r2SCAN+U run on Li3VH2P2O9 (C2/m, monoclinic) finished: mean atoms-in-molecules (AIM) charge on Li = 0.92 e, mean atoms-in-molecules (AIM) charge on V = 2.02 e, mean atoms-in-molecules (AIM) charge on H = 0.64 e, mean atoms-in-molecules (AIM) charge on P = 3.88 e, mean atoms-in-molecules (AIM) charge on O = -1.54 e
r2SCAN run on lanthanum nickel gold nitride La2NiAuN (P4/mmm, tetragonal) finished: mean atoms-in-molecules (AIM) charge on La = 1.55 e, mean atoms-in-molecules (AIM) charge on Ni = -0.01 e, mean atoms-in-molecules (AIM) charge on Au = -1.52 e, mean atoms-in-molecules (AIM) charge on N = -1.58 e
r2SCAN run on Zr-Zn-Al compound ZrZnAl2 (P4/mmm, tetragonal) finished: mean atoms-in-molecules (AIM) charge on Zr = 0.97 e, mean atoms-in-molecules (AIM) charge on Zn = -0.74 e, mean atoms-in-molecules (AIM) charge on Al = -0.11 e
r2SCAN run on strontium calcium manganese sulfide SrCaMnS3 (Pnma, orthorhombic) finished: mean atoms-in-molecules (AIM) charge on Sr = 1.53 e, mean atoms-in-molecules (AIM) charge on Ca = 1.54 e, mean atoms-in-molecules (AIM) charge on Mn = 1.14 e, mean atoms-in-molecules (AIM) charge on S = -1.40 e
r2SCAN run on rhodium gallium antimonide Rh4GaSb (Cmcm, orthorhombic) finished: mean atoms-in-molecules (AIM) charge on Rh = -0.33 e, mean atoms-in-molecules (AIM) charge on Ga = 0.68 e, mean atoms-in-molecules (AIM) charge on Sb = 0.66 e
r2SCAN+U run on Co2SiP4O14 (C2/c, monoclinic) finished: mean atoms-in-molecules (AIM) charge on Co = 1.51 e, mean atoms-in-molecules (AIM) charge on Si = 3.38 e, mean atoms-in-molecules (AIM) charge on P = 3.90 e, mean atoms-in-molecules (AIM) charge on O = -1.57 e
r2SCAN run on yttrium tin silicide Y2SnSi2 (P4/mbm, tetragonal) finished: mean atoms-in-molecules (AIM) charge on Y = 1.59 e, mean atoms-in-molecules (AIM) charge on Sn = -0.55 e, mean atoms-in-molecules (AIM) charge on Si = -1.31 e
r2SCAN run on Cs3Re4O4(PO4)3 (P-43m) finished: mean atoms-in-molecules (AIM) charge on Cs = 0.92 e, mean atoms-in-molecules (AIM) charge on Re = 1.89 e, mean atoms-in-molecules (AIM) charge on P = 3.86 e, mean atoms-in-molecules (AIM) charge on O = -1.37 e